Calculated properties

hydroxylated α-cristobalite SiO2(101) (single silanols, 4.9 OH/nm²), band of the O-H stretch of weakly hydrogen-bonded OH bonded to Si (the lower in wavenumber of 2 such; 2 modes per cell) at the reacting site before the step Ru(chd)(CO)3 → Ru(chd)(CO)2* + CO (chd = 1,3-cyclohexadiene), 1.6 nm² cell by r²SCAN+rVV10 => d_avg of the bonds involved in the stretching mode 0.968 Å, interatomic force constant along the bond axis, from the Cartesian Hessian 47.1 eV/Å², hydrogen-bonding distance r(H···O) 2.30 Å
bixbyite Y2O3 exposing an adsorbate-free (111) plane, surface O atom (bonded to H and 3 Y; 0.2 Å above the adsorbate-free surface's top heavy atom) beside reacted HCOOH (split into CHO2 (on Y) and H (on O)), coverage 0.52 per nm² by PBEsol ΔSCF on r²SCAN+rVV10 geometries (remark: its lab check passed, but had no case like this; other products may be lower) => O 1s core-level binding energy (CLBE, from the surface's pre-adsorption vacuum level, aligned to one measured peak) 536.57 eV, O 1s relative binding energy (substrate line set to zero) 2.52 eV
gaseous Fe(dmbd)(CO)2, name: dicarbonyl(2,3-dimethylbutadiene)iron by G0W0@ωB97X-D3(BJ)//ωB97X-D3(BJ) (remark: not checked against measurements; a ground state's spin is unsure) => negative of the energy of occupied level 31 relative to vacuum, counted from the highest, degenerate levels grouped 22.7 eV, negative of the energy of occupied level 32 relative to vacuum, counted from the highest, degenerate levels grouped 23.9 eV, negative of the energy of occupied level 33 relative to vacuum, counted from the highest, degenerate levels grouped 26.1 eV, negative of the energy of occupied level 34 relative to vacuum, counted from the highest, degenerate levels grouped 34.7 eV
F at the Cu/TaN coincidence phase boundary, (111) plane of Cu against the N-terminated (0001) plane of WC-type TaN, one solute atom per 0.66 nm², matched at 4:3 surface cells, rotated by 30°, TaN strained by -0.6% and -0.6% by r2SCAN meta-GGA (remark: not checked against measurements; an idealized interface, with no sites tried inside the TaN) => E_seg,min (from a bulk Cu substitutional site, negative if bound) -0.66 eV
interstitial hydrogen close to the interface between HfO2 and GaN(0001), 4.6 Å into the amorphous HfO2 from interface 2, the N face, (000-1), of GaN against HfO2, bonded to 1 O at charge +1, bonded to 3 Hf at charge -1 by HISS (remark: one site in one model; shallow levels aren't counted) => stable defect charge at E_F − E_V = 0, with E_V that of GaN 1 e, favored charge state under n-type-limit conditions, E_F = E_C of GaN -1 e
conversion of Ta(CH3O)5* + H* to Ta(CH3O)4* + CH3OH* on the N termination of ε-TaN(10-11) by harmonic transition-state theory on optB88-vdW//rev-vdW-DF2 (remark: the same calculation in rev-vdW-DF2 missed its lab check on barriers; the saddle is only one stage's, and another may be higher; DFT didn't follow the whole path) => log10(k_f/s⁻¹) at 200 °C, per site at unit coverages -10.4, log10(k_f/s⁻¹) at 300 °C, per site at unit coverages -6.1, log10(k_f/s⁻¹) at 400 °C, per site at unit coverages -3.1, log10 of the backward rate constant in site⁻¹ s⁻¹ at 300 °C and unit coverages -1.3
reaction 3/2 [Cu(iPr-amd)]2(g) + 4 Al(CH3)3(g) → Cu3Al(s) + 3 Al(iPr-amd)(CH3)2(g) + 3 C2H4(g) + 3 H2(g), iPr-amd: N,N'-diisopropylacetamidinate by ωB97M(2) with measured sublimation enthalpies and rev-vdW-DF2's formation energy of the solid (remark: the same calculation in ωB97M-V missed its lab check) => reaction enthalpy at 298 K -2.75 eV
amorphous In-Ga-O with In:Ga = 1:5, Ga atom (bonded to 5 O; 2.82 Å from the defect) at interstitial H (charge -1; as a hydroxyl; nearest metals Ga at 2.2 Å, In at 2.6 Å, Ga at 2.8 Å, Ga at 2.8 Å and Ga at 3.1 Å) by LAK on r²SCAN geometries (remark: such values missed their lab check; a learned potential made the glass; metals trap two of the electrons, and in HSE06 such forms are almost never as stable as charge +1; includes a lasting rearrangement of the glass) => quadrupole interaction constant C_Q of the ⁷¹Ga nucleus 30.7 MHz